First-principles data

compound; symmetry; case; method; remark; most positive thermodynamically stable charge state [e]; lowest value of q among the stable charge states [e]
AlSb; F-43m; W on Al's site; r2SCAN+rVV10 with HSE06 band edges; a further charge may be stable; 1; -1
β-Si3N4; -; Si-site Ge (Ge_Si); r2SCAN with HSE06 band edges; -; 0.00; -2